Computed values

Si-I, Bi_Si–Si_i center, charge 0, spin 1/2, about Cs symmetry, nucleus: Bi with 5 Si at 2.53 to 3.06 Å, part of the defect and with the most spin / DD-PBE0 on HSE06 geometries (remark: the isotropic part lacks core polarization) / ²⁰⁹Bi isotropic hyperfine parameter a -595 MHz / anisotropic ²⁰⁹Bi hyperfine constant b (A∥ = a + 2b) 402 MHz